First-principles data

Within PBEsol, Cs2Pb2I3Cl2Br (No. 38) (remark: doubtful: the cell and its end members may not have kept one structure) is found to have an energy of mixing from Cs2Pb2Cl5Br and Cs2Pb2I5Br in the Amm2 structure of 8.133 meV/atom.